Calculated properties

Compound	Space group	Case	Theory	Remark	Result
ScCuB	Cmcm	neutral boron vacancy, calculated in a cell of 30 atoms	PBEsol	-	average DOS within approximately ±0.4 eV of the Fermi level 0.416 states/eV per atom
Ru2PdNiGe4	Pm	-	HSE12	-	average DOS within approximately ±0.4 eV of the Fermi level 0.170 states/eV per atom
AuAg3	Pnma	mercury-on-gold substitution, 1 out of 8	r2SCAN+SOC	-	average DOS within approximately ±0.4 eV of the Fermi level 0.250 states/eV per atom
Ta2NbC3	Cmcm	-	r²SCAN	-	average DOS within approximately ±0.4 eV of the Fermi level 0.303 states/eV per atom
L12 TiAl3	-	hafnium-on-titanium substitution, 1 out of 8	N12-SX	-	average DOS within approximately ±0.4 eV of the Fermi level 0.406 states/eV per atom
Ca2Rh4InGa3	P-4m2	-	r²SCAN	-	average DOS within approximately ±0.4 eV of the Fermi level 0.383 states/eV per atom
Ti3Si	Pm-3n	-	WC	-	average DOS within approximately ±0.4 eV of the Fermi level 1.433 states/eV per atom
Sc5Ga3	C2/m	hafnium-on-scandium substitution (site 3 of 4), 1 out of 20	SCAN+rVV10	-	average DOS within approximately ±0.4 eV of the Fermi level 0.848 states/eV per atom
ZrWO4	I41/amd	neutral zirconium interstitial, calculated in a cell of 24 atoms	r2SCAN+SOC	doubtful: a label or description may not fit the structure that was computed	average DOS within approximately ±0.4 eV of the Fermi level 0.419 states/eV per atom
Ti3Cu	P4/mmm	neutral antisite copper on the titanium sublattice (next to 4 Cu and 8 Ti), calculated in a cell of 32 atoms	r²SCAN	doubtful: the average over energy may be far from the value at the Fermi level itself, and can even change the other way	average DOS within approximately ±0.4 eV of the Fermi level 0.983 states/eV per atom
CsMnAs	P4/nmm	neutral Mn-on-As antisite, 24-atom cell	r²SCAN	doubtful: this method may have relaxed the cell to another structure than the given one	average DOS within approximately ±0.4 eV of the Fermi level 0.324 states/eV per atom
Ca8As5Se	I-4	neutral carbon interstitial, calculated in a cell of 28 atoms	HSE06	-	average DOS within approximately ±0.4 eV of the Fermi level 0.083 states/eV per atom
CsCoS2	Immm	-	HSE06	-	average DOS within approximately ±0.4 eV of the Fermi level 0.011 states/eV per atom; largest on-site spin moment 2.749 μ_B
Ba2Sr2Zn	Fmmm	-	vdW-DF-cx	-	average DOS within approximately ±0.4 eV of the Fermi level 1.048 states/eV per atom
D022 VAl3	-	calcium-on-vanadium substitution, 1 out of 9	HISS	-	average DOS within approximately ±0.4 eV of the Fermi level 0.161 states/eV per atom
V3Al	Cmmm	neutral V vacancy (next to 4 Al and 10 V), 36-atom cell	HISS	-	average DOS within approximately ±0.4 eV of the Fermi level 0.700 states/eV per atom